Calculated properties

HSE06 predicts that the (100) surface of Zr6MoRh [I4/mmm] (7.0 Å film) has a calculated band gap of 0.00 eV.